Rb4GeTcS6 [P1] by r²SCAN+rVV10 shifted to the HSE06 gap => long-wavelength index of refraction 2.11, electronic contribution to the dielectric constant 4.45, index of refraction at 589 nm 2.41, long-wavelength birefringence 0.286, double refraction for 589 nm light 0.325, direct-transition absorption onset at α = 1 × 10⁴ cm⁻¹ 2.07 eV
Hg4BiS2Cl5 [P21] by r²SCAN shifted to the HSE06 gap + SOC => long-wavelength index of refraction 2.31, electronic contribution to the dielectric constant 5.31, index of refraction at 589 nm 2.48, long-wavelength birefringence 0.155, double refraction for 589 nm light 0.193, direct-transition absorption onset at α = 1 × 10⁴ cm⁻¹ 2.67 eV
MgLi6H8 [Fm-3m] by r²SCAN shifted to the HSE06 gap => long-wavelength index of refraction 1.83, electronic contribution to the dielectric constant 3.35, index of refraction at 589 nm 1.89, V-number 20, direct-transition absorption onset at α = 1 × 10⁴ cm⁻¹ 4.73 eV, calculated absorption onset relative to the band gap 0.00 eV
GaTeF [Pm] by r²SCAN+rVV10 shifted to the HSE06 gap => long-wavelength index of refraction 2.47, electronic contribution to the dielectric constant 6.12, index of refraction at 589 nm 2.67, long-wavelength birefringence 0.452, double refraction for 589 nm light 0.589, V-number 9.5
NaRb2PBr6 [Fm-3m] by r²SCAN+rVV10 shifted to the HSE06 gap => long-wavelength index of refraction 2.07, electronic contribution to the dielectric constant 4.28, index of refraction at 589 nm 2.22, V-number 8.1, direct-transition absorption onset at α = 1 × 10⁴ cm⁻¹ 3.06 eV, calculated absorption onset relative to the band gap 0.27 eV
Bi2Ni4ZrHf2Sb2 [I-42m] by r²SCAN shifted to the HSE06 gap => long-wavelength index of refraction 4.23, electronic contribution to the dielectric constant 17.9, index of refraction at 589 nm 5.26, long-wavelength birefringence 0.113, double refraction for 589 nm light 0.015, direct-transition absorption onset at α = 1 × 10⁴ cm⁻¹ 1.25 eV
Na2K4AsP [P-6m2] by r²SCAN+rVV10 shifted to the HSE06 gap => long-wavelength index of refraction 2.49, electronic contribution to the dielectric constant 6.19, index of refraction at 589 nm 2.99, long-wavelength birefringence 0.025, double refraction for 589 nm light 0.111, direct-transition absorption onset at α = 1 × 10⁴ cm⁻¹ 1.12 eV
Bi6TiO8(PO4)2 [C2] by r²SCAN shifted to the HSE06 gap => long-wavelength index of refraction 2.15, electronic contribution to the dielectric constant 4.63, index of refraction at 589 nm 2.21, long-wavelength birefringence 0.058, double refraction for 589 nm light 0.066, V-number 27